First-principles data

LDA run on wurtzite Al0.75Sc0.25N:O with 6.25% anion-site substitution and 2.08% of cation sites vacant for charge compensation, stress-free, one quasi-random Al35Sc12N45O3 cell (remark: not checked against measurements) finished: a-axis length = 3.203 angstrom, c-axis length = 4.947 angstrom
PBE0-D3(BJ)//ωB97X-D3(BJ) run on the gas-phase dissociative electron attachment e⁻ + NbF5(CO) → NbF5⁻ + CO (remark: not checked against measurements) finished: thermodynamic threshold energy at 0 K = -1.48 eV